Crystal & Case & Functional & Result \\
\hline
(2×1) Si(100) with one fluorine atom chemisorbed on each atom of the surface dimers & etch step (*Si)2(*SiF)SiF + NH3(g) → (*Si)2(*SiF)Si(NH2) + HF(g) (NH3 replacing F), cell area 1.18 nm² & r²SCAN+rVV10 & zero-point correction to the activation barrier (from the adsorbed state) 0.01 eV; zero-point correction to the transition-state energy (relative to the separated reactants) 0.09 eV; zero-point correction to the adsorption energy before reaction 0.08 eV; zero-point correction to the reaction energy (from the separated reactants to the separated products) -0.06 eV \\
α-cristobalite SiO2(101) with 4.9 F per nm² & etch step (*O)3SiF + COF2(g) → (*O)2SiF2 + *OCOF (COF2 breaking the Si-O back bond), 1.63 nm² cell & r²SCAN+rVV10 & zero-point correction to the activation barrier (from the adsorbed state) -0.01 eV; zero-point correction to the transition-state energy (relative to the separated reactants) 0.00 eV; zero-point correction to the adsorption energy before reaction 0.02 eV; zero-point correction to the reaction energy (from the separated reactants to the product) 0.04 eV \\
otherwise H-passivated Si(110) surface & reaction Si2H6(g) → Si2H5* + H* (dissociative adsorption) at two bonded surface atoms (bare Ge and bare Ge), 1.25 nm² supercell & r²SCAN+rVV10 & zero-point correction to the activation barrier (from the adsorbed state) -0.02 eV; zero-point correction to the transition-state energy (relative to the separated reactants) 0.00 eV; zero-point correction to the adsorption energy before reaction 0.02 eV; zero-point correction to the reaction energy (from the separated reactants to the product) 0.05 eV \\